With binary-encounter-Bethe (BEB) theory on Hartree-Fock orbitals with an ωB97M-V threshold, we obtain for gaseous [AlI3]2 (name: aluminium triiodide dimer) (remark: this method missed its lab check) a maximum total electron-impact ionization cross section of 34.5 Å².